Simulation summary

We ran LDA on perovskite BaTiO3:Ce (1 Ce_Ti per 8 f.u.) (equilibrium R3m lattice, pseudocubic axes a, b, c from shortest to longest) (remark: the same calculation in PBEsol on the r2SCAN+rVV10 structure missed its lab check) and found that its high-frequency dielectric constant along a is 5.76, its high-frequency dielectric constant along b is 5.76 and its optical-frequency dielectric constant for E ∥ c is 5.76. When perovskite CaTiO3 with 1 Ti replaced by Zn and 2 Ca by La in a supercell of 8 formula units (most favorable arrangement found, cell and ions relaxed, space group P1, referred to pseudo-cubic axes a ≤ b ≤ c) is calculated with PBEsol (remark: the same calculation in PBEsol on the r2SCAN+rVV10 structure missed its lab check), the high-frequency dielectric constant along a is 5.96, the high-frequency dielectric constant along b is 5.87 and the optical-frequency dielectric constant for E ∥ c is 5.84. We ran PBEsol on perovskite SrZrO3 with 2 Er for Zr and 1 O vacancy in 8 formula units (lowest arrangement found, stress-free, space group Pm, pseudocubic axes a ≤ b ≤ c) (remark: the same calculation in PBEsol on the r2SCAN+rVV10 structure missed its lab check) and found that its high-frequency dielectric constant along a is 4.51, its high-frequency dielectric constant along b is 4.47 and its optical-frequency dielectric constant for E ∥ c is 4.46. When perovskite PbTiO3 ((111) film at 0% biaxial strain, space group Cm, pseudocubic axes a ≤ b ≤ c) is calculated with PBEsol (remark: the same calculation in PBEsol on the r2SCAN+rVV10 structure missed its lab check), the high-frequency dielectric constant along a is 7.55, the high-frequency dielectric constant along b is 7.55 and the optical-frequency dielectric constant for E ∥ c is 7.10.